DFT results

Within r2SCAN, WAlO$_{4}$ in No. 65 (uniaxial strain ∥ [010]: +0.75%) is found to have a unit cell dimension a of 6.332 Å, a b lattice parameter of 6.685 Å, a unit cell dimension c of 2.819 Å, a crystal density of 7.649 g/cm³, a ⟨d$_{NN}$⟩ of 1.900 Å and a shortest Al–neighbor distance in the first coordination shell of 1.890 Å. When unstrained WAlO4 (C2/m) is measured, the density is 7.69 g/cm³ (single crystal).
Within PET-OMat-S (machine-learned potential), MoRu in No. 221 is found to have a cell volume per atom of 15.1 Å³/atom.